At the PET-OMat-S (machine-learned potential) level, orthorhombic FePtNi2 (Cmmm, No. 65) shows a Voigt–Reuss–Hill shear modulus of 90.35 GPa and an E_VRH of 233.2 GPa.
At the PET-MAD-S 1.6 (machine-learned potential) level, monoclinic Bi3SbSe2Te4 (Cm, No. 8) shows a Voigt–Reuss–Hill shear modulus of 12.22 GPa and an E_VRH of 30.66 GPa.
At the PET-OMat-S (machine-learned potential) level, orthorhombic SnGe2Si5 (Amm2, No. 38) shows a Voigt–Reuss–Hill shear modulus of 46.08 GPa, an E_VRH of 113.3 GPa, an energy relative to the composition-weighted average of Ge3Si5 and Sn3Si5 in their Amm2 forms of 8.275 meV atom⁻¹, a ν (Hill average) of 0.229, a Vickers hardness H_V from an empirical formula of 6.957 GPa and an isotropic aggregate V_P of 5.986 km s⁻¹.
According to PET-OMat-S (machine-learned potential), hexagonal Ta3Nb2VN6 (P-6, No. 174) has a Voigt–Reuss–Hill shear modulus of 153.8 GPa, an E_VRH of 391.1 GPa, an elastic stiffness constant C11 of 468.1 GPa, an elastic stiffness constant C12 of 215.0 GPa, an elastic stiffness constant C13 of 153.9 GPa and an elastic stiffness constant C33 of 592.3 GPa.
At the MACE-MPA-0 (machine-learned potential) level, tetragonal HfZrGe2O8 (P422, No. 89) shows a Voigt–Reuss–Hill shear modulus of 75.00 GPa, an E_VRH of 202.3 GPa, an elastic stiffness constant C11 of 315.7 GPa, an elastic stiffness constant C12 of 202.6 GPa, an elastic stiffness constant C13 of 131.1 GPa and an elastic stiffness constant C33 of 452.1 GPa.
At the SevenNet-l3i5 (machine-learned potential) level, rhombohedral Al2CTe (R3m, No. 160) shows a Voigt–Reuss–Hill shear modulus of 27.08 GPa, an E_VRH of 71.51 GPa, an elastic stiffness constant C11 of 140.2 GPa, an elastic stiffness constant C12 of 59.53 GPa, an elastic stiffness constant C13 of 24.17 GPa and an elastic stiffness constant C33 of 113.0 GPa.
At the SevenNet-l3i5 (machine-learned potential) level, monoclinic YScGa4N6 (Cm, No. 8) shows a Voigt–Reuss–Hill shear modulus of 58.62 GPa and an E_VRH of 155.6 GPa.
At the PET-OMat-S+D3(BJ) (machine-learned potential) level, monoclinic HfSn2Se6 (C2/m, No. 12) shows a Voigt–Reuss–Hill shear modulus of 18.47 GPa and an E_VRH of 47.41 GPa.